compound & symmetry & system & method & remark & result & measured \\
\hline
ZrNi2Zn3 & P6/mmm & neutral Zr-on-Zn antisite, 36-atom cell, from the pure elements & DFT (PBEsol) & doubtful: the cell, or its vacuum, may be too small for this result & E_form -0.3 eV & - \\
HfZrVS6 & #149 & 2D sheet, 2L & DFT (LDA) & - & work function φ 6.1 eV & - \\
CaMg11Pd & #12 & Cd(Mg) defect (next to 10 Mg), 9.09% Cd substitution & DFT (r2SCAN) & - & lattice constant a 5.694 Å; b 14.26 Å; c 7.655 Å; mean dopant–neighbour distance over the 10 closest atoms 3.010 Å; volume change per atom -1.898 % & - \\
lanthanum sulfide (La2S3) & #12 & neutral V(S) defect (site 2 of 2), La-rich environment, 30 atoms per supercell & DFT (r2SCAN) & - & E_form 0.9 eV & - \\
Pb4SnSSe4 & I4/m & (100) surface, 19.1 Å film & DFT (PBEsol) & - & CBM depth below vacuum 4.0 eV & - \\
Rh4Ni (001) & #71 & 13.2 Å slab & MS0 & - & DOS near E_F (about ±0.2 eV) 1.551 states/eV per atom & - \\
zinc metatitanate (ZnTiO3) & #36 & (010) surface, 13.7 Å slab & hybrid DFT (HSE06) & - & calculated minimum direct energy gap 4.024 eV & bulk ZnTiO3 (R-3): band gap 3.1 eV \\
RbK2TeH & #123 & Se(Te) defect, site fraction 1/8 & M06-2X & - & calculated widest band gap in the vicinity of the Fermi level 5.396 eV; calculated occupied-unoccupied gap 5.396 eV & - \\
SnSTe & #109 & neutral V(S) defect, cell size N_atoms = 24 & DFT (PBEsol) & doubtful: the cells may differ in a second way, such as a distortion that only some of them made, so their differences needn't come from the stated change & DOS near E_F (about ±0.4 eV) 0.361 states/eV per atom & - \\
Ge9Si & #82 & neutral Ge(Si) defect, cell size N_atoms = 40 & HISS & doubtful: the k-mesh, or the interpolation on it, may be too coarse & calculated widest band gap in the vicinity of the Fermi level 1.359 eV; calculated occupied-unoccupied gap 1.359 eV & - \\
Sr2Ca2S3O & Imm2 & - & DFT (PBEsol) & - & mean atomic volume 23 A^3/atom & - \\
MnFe6Ge & #187 & - & MS-B86bl & doubtful & DOS near E_F (about ±0.4 eV) 0.828 states/eV per atom; spin polarization near E_F 4.92 %; maximum spin magnetic moment on a single atom 3.304 Bohr magnetons & - \\
Co2HfSi2 & #139 & - & MVS & - & DOS near E_F (about ±0.4 eV) 0.574 states/eV per atom & - \\
fluorite-type PtAl2 & Fm-3m & Li substituting for Al, 1 in 16 & DFT (PBEsol) & doubtful & substitution energy 0.9 eV & - \\
ZrTiSn (100) & #139 & 5.9 Å slab & HISS & doubtful & magnetization M 0.6 μ_B/atom & - \\
SrCu2Se2 (11-20) & #164 & 6.2 Å slab & hybrid DFT (HSE06) & - & CBM depth below vacuum 2.4 eV & - \\
In2SeS4 & C2/m & - & r²SCAN+D3(BJ) & - & mass density 4.237 g cm⁻³; mean nearest-neighbour (NN) spacing 2.453 Å; lattice constant a 12.16 Å; b 3.780 Å; c 8.956 Å; lattice angle β of the conventional cell 123.7 ° & - \\
Fr2NiO2 & I4/mmm & Cl substituting for O, 1 in 10 & DFT (PBEsol) & - & total spin magnetic moment of the cell 9 Bohr magnetons; maximum spin magnetic moment on a single atom 1.187 Bohr magnetons & - \\
InAl2AsSb2 & #44 & - & DFT (PBEsol) & - & electron band mass 0.06 m₀ & - \\
Hf4RhCu & #123 & Fe(Cu) defect, site fraction 1/4 & DFT (r2SCAN) & - & substitution energy 0.7 eV & - \\
Hf2WPt & #65 & - & BEEF-vdW & - & mean atomic volume 18 A^3/atom & - \\
Sr2CoPtO6 & - & slab cut parallel to the (100) plane, around 8 Å in thickness & DFT (LDA) & - & DOS near E_F (about ±0.2 eV) 0.661 states/eV per atom; spin polarization near E_F -34.23 %; maximum spin magnetic moment on a single atom 1.885 Bohr magnetons & - \\
ZnPS3 & R-3 & sheet, 1 layer & HSE06+D3 & - & mean nearest-neighbour (NN) spacing 2.127 Å; vertical distance between the top and bottom atoms 3.205 Å; lattice constant a 5.952 Å & - \\
Al5As2Sb3 & #8 & neutral V(Al) defect (site 2 of 5), supercell size: 70 atoms, reference: pure elements & r²SCAN+D3(BJ) & doubtful: it includes the strain energy of another functional's geometry & E_form 4.0 eV & - \\
TlSe-type InGaTe2 & #140 & P(Te) defect, site fraction 1/16 & DFT (PBEsol) & - & calculated occupied-unoccupied gap 0.000 eV & - \\
V5Cr (10-10) & #194 & 4.3 Å slab & HSE12s & - & calculated bandgap energy 0.0 eV & - \\
Cd2Zn5S5Se2 & #160 & - & vdW-DF-C09 & doubtful: it includes the strain energy of another functional's geometry & E_f -0.8 eV/atom & - \\
Ni2Zn2Ge (10-10) & #164 & 3.4 Å slab & DFT (LDA) & - & DOS near E_F (about ±0.2 eV) 0.557 states/eV per atom & - \\
rock-salt tin selenide & #225 & Mn(Sn) defect, site fraction 1/16 & DFT (r2SCAN) & - & lattice constant a 5.991 Å; mean dopant–neighbour distance over the 6 closest atoms 2.832 Å; volume change per atom -1.530 % & - \\
CdZnSSe & Pmm2 & B substituting for Zn (site 2 of 3), 1 in 6 & hybrid DFT (HSE06) & doubtful: it includes the strain energy of another functional's geometry & substitution energy 3.5 eV & - \\
MoMn2Si & #12 & - & PBEsol+DMFT & - & largest local d moment surviving at long times in the paramagnet 0.195 Bohr magnetons; largest instantaneous d-shell magnetic moment 1.876 Bohr magnetons; m*/m_band 1.317 & - \\
CsGaO2 & #12 & - & DFT (LDA) & - & directional harmonic mean hole mass ⟨1/m_h*⟩⁻¹ 0.766 m₀ & - \\